Crystal, Space group, System, Theory, Remark, Formation energy [eV per atom], measured
orthorhombic LiLaVAs2, Pmmm, -, PBEsol, -, -0.69, -
Pb2HgSe3, P-3m1, -, PBE, -, -0.38, -
rhombohedral yttrium monoaluminate (YAlO3), R-3c, -, optB88-vdW, -, -3.70, "YAlO3 (perovskite, Pnma): formation enthalpy = -1813.4 kJ/mol (298 K)"
tetragonal Pb2SnNbO6, P4/mmm, -, SevenNet-l3i5 (machine-learned potential), -, -1.63, -
orthorhombic SRO214 (Sr2RuO4), Fmmm, -, WC, doubtful: it includes the strain energy of another functional's geometry, -2.35, -
monoclinic RuIr3Si8, C2/m, -, r2SCAN+rVV10, -, -0.44, -
tetragonal In2GaP2As, I-4m2, -, LDA, -, -0.25, -
orthorhombic Ti3CN2, Cmmm, -, PET-OMat-S (machine-learned potential), -, -1.51, -
MoWO5, I4mm, -, r2SCAN, doubtful: it includes the strain energy of another functional's geometry, -1.97, -
CsRbGeI6, F-43m, -, PBEsol, -, -1.00, -
tetragonal Ba2ZrSi2O8, P4bm, -, PBE, -, -3.07, -
trigonal Al5GaN6, P3m1, -, PBEsol, -, -1.32, -
PdPt, P-3m1, -, PET-OMat-S (machine-learned potential), -, 0.02, -
rhombohedral cadmium metastannate (CdSnO3), R32, -, r2SCAN, -, -1.62, -
monoclinic Rb4VSbO5, Cm, -, PBE+U, -, -1.86, -
tetragonal Pd3Au5, P4mm, -, PET-OMat-S (machine-learned potential), -, -0.07, -
trigonal Sn3SSe2, P-3m1, -, PBEsol, -, -0.45, -
orthorhombic PdPtGe2, Pmn21, -, PBEsol, -, -0.52, -
monoclinic Ti3IrSi4, Pm, -, r2SCAN+rVV10, doubtful: it includes the strain energy of another functional's geometry, -0.67, -
cubic MoCo2Ge, Fm-3m, -, r2SCAN, doubtful, 0.03, -
rhombohedral GaAlNP, R3m, -, LDA, -, -0.54, -
trigonal Cu6TeSe5, P3m1, -, PET-MAD-S 1.6 (machine-learned potential), -, -0.17, -
Al2Ge2O5, P-3m1, -, rVV10, -, -1.92, -
orthorhombic lanthanum orthotantalate, -, -, MACE-MPA-0+D3(BJ) (machine-learned potential), -, -3.47, -
trigonal ReMoS3Se, P3m1, -, PBE+D3(BJ), -, -0.64, -
cubic Au2MnSn, Fm-3m, -, SevenNet-0 (machine-learned potential), -, -0.02, -
trigonal ordered CuAl0.5Ga0.5O2, P-3m1, -, PBEsol, -, -1.74, -
HfZr4N5, R-3m, -, WC, doubtful: it includes the strain energy of another functional's geometry, -1.95, -
PdNi3GeSi3, Pm, -, PBE, -, -0.44, -
PtTi2, Immm, -, PBE, -, -0.29, -
monoclinic In2Ga5As7, Cm, "33% unlike-species pairs, Cm ordering", PBEsol+D3(BJ), doubtful: it includes the strain energy of another functional's geometry, -0.19, -
rhombohedral PtZn3SiS2, R-3m, -, PBEsol, -, 0.12, -